When a two-dimensional (2D) nanosheet of SnSSe (uniaxial strain εxx = -2.4%, x ∥ shortest lattice vector) is calculated with optB88-vdW, the reciprocal of the direction-averaged inverse hole effective mass is 0.345 m_e, the E(ε) − E(0) is 4.891 meV/atom and the in-plane uniaxial stress (+ tensile, − compressive) is -1.600 N/m.
When MgTl2C2 (P-3m1) is calculated with rSCAN, the V/N is 16.9 Å³ per atom.